rev-vdW-DF2 run on As2 Au1 Pd4 Sn1 (No. 71) (remark: doubtful: it includes the strain energy of another functional's geometry) finished: energy of formation = -0.17 eV per atom